## cubic AsGa, gallium vacancy complexed with an oxygen dopant on an arsenic site, charge -1, spin 1/2, about Cs symmetry, nucleus: As with 4 Ga at 2.45 to 2.47 Å, 4.16 Å from the atom with the most spin, mean of 2 alike, the higher in isotropic coupling's size of 2 such
r2SCAN on HSE06 geometries results
remark: rough, as it's sensitive to the k-mesh
⁷⁵As nuclear quadrupole coupling constant: -6.12 MHz